Calculated properties

compound & system & method & remark & result \\
\hline
elemental silicon-I & complex formed by a substitutional Se impurity and a substitutional S impurity, defect charge +2, point group C3v & HSE06 at r²SCAN's lattice & - & mean distance from S to 3 Si neighbours (for the defect's S, 64-site cell, one k-point) 2.280 Å \\
N_O point defect close to the interface of amorphous HfO2 on amorphous InGa3Zn2O8 & d = 0.6 Å from interface 1 into a-InGa3Zn2O8, first shell 1 Ga / 1 Hf / 1 Zn & hybrid DFT (HSE06) & one site in one model; a metastable level; the glass itself may hold the carrier; this method missed its lab check; includes rebonding & vertical level above valence band of amorphous InGa3Zn2O8 (charge 0 to -1) 3.88 eV; relaxation energy after the vertical transition (charge 0 to -1) 1.46 eV; vertical level above valence band of amorphous InGa3Zn2O8 (charge -1 to 0) 0.56 eV; relaxation energy after the vertical transition (charge -1 to 0) 1.85 eV; mass-weighted displacement ΔQ between the charge states (0/-1) 13.5 amu^½ Å \\
amorphous HfO2 on amorphous In2O3 & O atom (bonded to 2 Hf at 2.02 to 2.06 Å and 1 In at 2.04 Å; 3.1 Å from the defect's centre; 1.2 Å into the amorphous HfO2 from the interface) at interstitial H (charge +1; 1.0 Å into the amorphous In2O3 from the interface) in a stack & r²SCAN ΔSCF on HSE06 geometries & atoms' shifts narrowly missed their lab check; one small model of the interface; includes this model's interface dipole & core-level O 1s binding-energy shift (relative to the mean line inside the amorphous In2O3 without the defect) 0.40 eV \\
reaction MoCp(CO)2(NO)* → Mo(CO)2(NO)* + (Cp)* on Mo(110) precovered with 11.4 O per nm² & supercell area of 1.75 nm² & harmonic transition-state theory on rev-vdW-DF2 & this method missed its lab check on clean surfaces' barriers; the layer has a lower arrangement that the search missed; the layer rearranges into a higher form than its reference, and a lower one may exist; may be too fast, as any rise to the separated fragments isn't counted & log10 of the reaction probability per collision from the gas (300 °C, if the layer doesn't block it) -10.6 \\
gas-phase dissociation FeCpCl → FeCl + Cp & - & CCSD(T)//ωB97X-D3(BJ) & not checked against measurements; a ground state's spin is unsure & bond dissociation energy at 0 K 4.02 eV \\
reaction Ir(MeCp)(cod)* → Ir(cyclo[CCH2CH2CHCHCH2CH2CH])(MeCp)* + H* on Ir(111) precovered with 3.7 N per nm² & 1.61 nm² cell, cod: 1,5-cyclooctadiene & RPBE//rev-vdW-DF2 & the clean surface's cell may differ in width; the clean surface's value is doubtful & energy of the transition state less that on the clean surface, both relative to the gas -0.67 eV \\
GaSb (F-43m) with Ca on 3.12% of the Ga sites (5.5×10²⁰ cm⁻³) & periodic array of neutral dopants, at the undoped r2SCAN+rVV10 lattice, site symmetry 3m, no spin-orbit coupling & LAK on r²SCAN geometries & the same calculation in HSE06 missed its lab check; another form is close in energy, and other methods may prefer it & rise of the absorption edge (undoped host with as many holes in rigid bands) 0.471 eV; optical effective mass (undoped host with as many holes in rigid bands) 0.325 m_e; unscreened plasma energy (undoped host with as many holes in rigid bands) 1.53 eV \\
H/Si0.5Ge0.5(100)-(2×1) with two H per dimer (one on each atom) & band of the bend of SiH bonded to three Ge (2 modes per cell) at the reacting site before the step Si-H* + Hf(NEtMe)4 → Si-Hf(NEtMe)3* + HNEtMe, 1.2 nm² surface cell & rev-vdW-DF2 & not checked against measurements; one random arrangement of the alloy & infrared intensity (per cell, field normal to the surface) 0.2 km/mol \\